First-principles data

La3NiAl4 (Pmmn) by r2SCAN meta-GGA => plasma frequency 2.52 eV, rms Fermi velocity 2.99 ×10⁵ m/s, resistivity times mean free path 25.5 ×10⁻¹⁶ Ω m², lowest plasma frequency 2.26 eV, highest plasma frequency 2.91 eV, resistivity times mean free path along best axis 20.9 ×10⁻¹⁶ Ω m²
TlHfPS5 (P-1) by r2SCAN+rVV10 => volume 24.9 Å³ per atom